Relaxed structures from a DFT study of BH2 adsorbed on Mo(321) precovered with 3.6 N(CH3)2 per nm²

They can include metastable forms and reference structures, such as a clean host or a free molecule. Learned potentials proposed many of the starting structures, and made any amorphous part.

A slab (BC8H26Mo66N4), relaxed in rev-vdW-DF2 with the first 30 atoms held:
105
Lattice="9.9571 0 0 -1.9914 11.1768 0 0 0 25" pbc="T T F"
Mo 0 0 6
Mo 7.966 1.863 6
Mo 5.974 3.726 6
Mo 3.983 5.588 6
Mo 1.991 7.451 6
Mo 0 9.314 6
Mo 2.987 0.532 6.841
Mo 0.996 2.395 6.841
Mo 8.961 4.258 6.841
Mo 6.97 6.121 6.841
Mo 4.978 7.983 6.841
Mo 2.987 9.846 6.841
Mo 5.974 1.065 7.683
Mo 3.983 2.927 7.683
Mo 1.991 4.79 7.683
Mo 0 6.653 7.683
Mo 7.966 8.516 7.683
Mo 5.974 10.379 7.683
Mo 8.961 1.597 8.525
Mo 6.97 3.46 8.525
Mo 4.978 5.322 8.525
Mo 2.987 7.185 8.525
Mo 0.996 9.048 8.525
Mo -0.996 10.911 8.525
Mo 3.983 0.266 9.366
Mo 1.991 2.129 9.366
Mo 0 3.992 9.366
Mo 7.966 5.854 9.366
Mo 5.974 7.717 9.366
Mo 3.983 9.58 9.366
Mo 6.988 0.805 10.211
Mo 4.99 2.673 10.191
Mo 3.01 4.532 10.216
Mo 1.01 6.404 10.217
Mo -0.984 8.247 10.231
Mo 6.981 10.116 10.227
Mo 7.999 3.165 11.044
Mo 0.038 1.315 11.069
Mo 6.022 5.049 11.081
Mo 4.026 6.91 11.069
Mo 2.019 8.759 11.065
Mo 0.034 10.614 11.063
Mo 1.009 3.74 11.813
Mo 4.991 0.014 11.853
Mo 3.004 1.877 11.894
Mo -0.985 5.58 11.922
Mo 6.966 7.484 11.914
Mo 4.967 9.331 11.886
Mo 5.94 2.391 12.704
Mo 7.995 0.442 12.777
Mo 3.972 4.247 12.757
Mo 1.99 6.083 12.762
Mo -0.038 7.933 12.81
Mo 7.956 9.781 12.809
Mo 1.017 1.098 13.44
Mo 2.968 8.554 13.437
Mo 8.929 2.904 13.515
Mo 6.95 4.873 13.489
Mo 5.011 6.733 13.482
Mo 1.001 10.433 13.459
Mo 3.94 1.573 14.308
Mo 1.998 3.45 14.297
Mo 0.038 5.223 14.268
Mo 4.016 11.041 14.333
Mo 8.012 7.156 14.474
Mo 5.896 9.004 14.476
B 7.202 1.863 14.55
H 8.175 2.423 15.219
H 6.504 1.373 15.509
H 3.136 8.284 15.816
H -1.382 9.999 15.773
N 3.126 2.651 15.993
H 4.631 4.146 15.956
N -0.697 6.105 16.039
N 7.239 8.375 16.057
N 4.561 9.868 16.065
H 0.729 7.669 16.156
H 1.667 1.194 16.5
H 7.8 4.616 16.482
C 3.502 8.989 16.59
C 8.111 9.436 16.597
C 4.033 3.584 16.688
H 6.091 6.749 16.794
C 0.348 6.841 16.77
H 7.839 0.181 16.866
C 8.69 5.077 16.933
C 2.361 1.888 16.995
H 1.199 6.173 17.017
H 2.642 9.581 16.958
H -0.529 4.274 17.131
C 6.651 7.619 17.17
H -1.046 9.001 17.22
H 7.544 10.137 17.232
C 5.032 10.7 17.188
H 3.461 4.306 17.304
H 4.716 3.029 17.362
H 3.872 8.36 17.425
H 6.198 0.155 17.57
H 3.042 1.3 17.642
H 1.776 2.567 17.646
H -0.043 7.241 17.726
H 5.966 8.243 17.766
H 8.409 5.511 17.91
H 7.442 7.266 17.852
H 5.382 10.081 18.035

A slab (BC8H26Mo66N4), relaxed in rev-vdW-DF2 with the first 30 atoms held:
105
Lattice="9.9571 0 0 -1.9914 11.1768 0 0 0 25" pbc="T T F"
Mo 0 0 6
Mo 7.966 1.863 6
Mo 5.974 3.726 6
Mo 3.983 5.588 6
Mo 1.991 7.451 6
Mo 0 9.314 6
Mo 2.987 0.532 6.841
Mo 0.996 2.395 6.841
Mo 8.961 4.258 6.841
Mo 6.97 6.121 6.841
Mo 4.978 7.983 6.841
Mo 2.987 9.846 6.841
Mo 5.974 1.065 7.683
Mo 3.983 2.927 7.683
Mo 1.991 4.79 7.683
Mo 0 6.653 7.683
Mo 7.966 8.516 7.683
Mo 5.974 10.379 7.683
Mo 8.961 1.597 8.525
Mo 6.97 3.46 8.525
Mo 4.978 5.322 8.525
Mo 2.987 7.185 8.525
Mo 0.996 9.048 8.525
Mo -0.996 10.911 8.525
Mo 3.983 0.266 9.366
Mo 1.991 2.129 9.366
Mo 0 3.992 9.366
Mo 7.966 5.854 9.366
Mo 5.974 7.717 9.366
Mo 3.983 9.58 9.366
Mo 6.977 0.8 10.232
Mo 4.998 2.673 10.211
Mo 3.002 4.53 10.215
Mo 1.018 6.391 10.209
Mo -0.978 8.256 10.209
Mo 6.979 10.11 10.2
Mo 0.03 10.617 11.049
Mo 0.029 1.304 11.058
Mo 7.996 3.185 11.077
Mo 6.008 5.02 11.06
Mo 4.027 6.905 11.062
Mo 2.041 8.78 11.081
Mo 2.984 1.85 11.838
Mo 4.978 0.04 11.88
Mo 1.011 3.733 11.894
Mo 8.957 5.595 11.885
Mo 7.006 7.421 11.883
Mo 4.994 9.346 11.916
Mo 0.053 7.922 12.738
Mo 7.954 9.818 12.73
Mo 7.948 0.523 12.782
Mo 5.969 2.365 12.795
Mo 3.973 4.197 12.755
Mo 1.994 6.097 12.769
Mo 4.983 6.726 13.427
Mo 0.989 1.141 13.459
Mo 8.965 2.965 13.459
Mo 3.009 8.613 13.476
Mo 0.925 10.366 13.54
Mo 6.993 4.792 13.569
Mo 3.972 1.595 14.305
Mo 2.023 3.416 14.283
Mo 0.079 5.306 14.327
Mo 7.971 7.209 14.33
Mo 5.975 9.059 14.286
Mo 3.971 10.902 14.465
B -0.779 9.147 14.587
H 0.111 9.847 15.219
N 6.976 5.65 15.606
H 4.983 6.505 15.619
H -1.227 8.468 15.618
H 8.785 0.486 15.833
H 2.495 6.221 15.927
N 1.29 4.478 16.001
N 5.353 10.113 16.008
N 4.93 0.847 16.059
H 6.372 2.399 16.063
H 8.791 4.746 16.216
C 5.68 5.897 16.245
H 5.168 4.947 16.483
H 0.162 2.764 16.563
C 7.815 5.036 16.638
H 1.655 10.422 16.6
C 6.385 10.988 16.599
C 5.65 1.931 16.748
C 2.067 5.534 16.672
H 3.959 8.662 16.694
C 4.054 0.168 17.03
C 0.789 3.542 17.024
H 7.213 10.382 17.015
H 4.946 2.709 17.107
H 7.361 4.114 17.052
C 4.771 9.295 17.082
H 5.8 6.481 17.18
H 3.208 0.82 17.323
H 2.893 5.092 17.265
H 7.954 0.415 17.423
H 1.425 6.111 17.366
H 1.635 3.05 17.541
H 7.99 5.741 17.476
H 5.544 8.646 17.537
H 6.186 1.541 17.634
H 0.194 4.07 17.795
H 4.368 9.936 17.886
H 2.623 11.097 17.951

A slab (C8H24Mo66N4), relaxed in rev-vdW-DF2 with the first 30 atoms held:
102
Lattice="9.9571 0 0 -1.9914 11.1768 0 0 0 25" pbc="T T F"
Mo 0 0 6
Mo 7.966 1.863 6
Mo 5.974 3.726 6
Mo 3.983 5.588 6
Mo 1.991 7.451 6
Mo 0 9.314 6
Mo 2.987 0.532 6.841
Mo 0.996 2.395 6.841
Mo 8.961 4.258 6.841
Mo 6.97 6.121 6.841
Mo 4.978 7.983 6.841
Mo 2.987 9.846 6.841
Mo 5.974 1.065 7.683
Mo 3.983 2.927 7.683
Mo 1.991 4.79 7.683
Mo 0 6.653 7.683
Mo 7.966 8.516 7.683
Mo 5.974 10.379 7.683
Mo 8.961 1.597 8.525
Mo 6.97 3.46 8.525
Mo 4.978 5.322 8.525
Mo 2.987 7.185 8.525
Mo 0.996 9.048 8.525
Mo -0.996 10.911 8.525
Mo 3.983 0.266 9.366
Mo 1.991 2.129 9.366
Mo 0 3.992 9.366
Mo 7.966 5.854 9.366
Mo 5.974 7.717 9.366
Mo 3.983 9.58 9.366
Mo 6.992 0.81 10.214
Mo 4.996 2.678 10.214
Mo 3.013 4.536 10.213
Mo 1.013 6.4 10.22
Mo -0.983 8.25 10.228
Mo 6.982 10.116 10.228
Mo 0.037 1.304 11.063
Mo 7.997 3.17 11.06
Mo 6.022 5.046 11.082
Mo 4.028 6.903 11.069
Mo 2.025 8.754 11.06
Mo 0.027 10.614 11.059
Mo 4.973 0.018 11.826
Mo 1.006 3.733 11.823
Mo 3.004 1.877 11.894
Mo -0.981 5.599 11.908
Mo 6.97 7.487 11.915
Mo 4.969 9.344 11.874
Mo 7.956 0.471 12.783
Mo 5.965 2.353 12.775
Mo 3.989 4.238 12.765
Mo 1.999 6.068 12.77
Mo -0.028 7.937 12.81
Mo 7.938 9.791 12.8
Mo 0.979 1.107 13.442
Mo 8.967 2.957 13.438
Mo 2.987 8.56 13.435
Mo 0.985 10.435 13.432
Mo 6.969 4.855 13.469
Mo 5.016 6.748 13.485
Mo 3.967 1.55 14.289
Mo 2.004 3.439 14.306
Mo 0.029 5.21 14.269
Mo 3.944 10.916 14.279
Mo 8.026 7.167 14.466
Mo 5.945 9.024 14.47
H -1.187 9.947 15.681
N 3.132 2.618 15.985
H 4.561 4.187 15.983
N -0.748 6.058 16.038
N 7.315 8.443 16.041
N 4.698 10.03 16.049
H 0.721 7.578 16.223
H 3.39 8.364 16.221
H 7.912 0.568 16.348
H 7.743 4.549 16.369
H 1.735 1.091 16.458
C 8.223 9.502 16.525
C 3.996 3.576 16.701
C 0.273 6.773 16.823
C 3.715 9.238 16.811
C 8.58 5.034 16.895
H 6.013 6.995 16.894
C 5.194 11.128 16.899
C 2.388 1.814 16.97
H 7.663 10.3 17.042
H 1.082 6.081 17.133
H 2.823 9.846 17.057
H 6.351 0.604 17.228
H -0.645 4.249 17.17
C 6.704 7.793 17.207
H -1.005 9.088 17.244
H 3.392 4.247 17.344
H 4.713 3.038 17.351
H 3.085 1.255 17.625
H 1.76 2.46 17.614
H -0.163 7.203 17.746
H 8.2 5.475 17.836
H 6.15 8.524 17.819
H 4.144 8.871 17.762
H 5.679 10.735 17.814
H 7.482 7.355 17.855
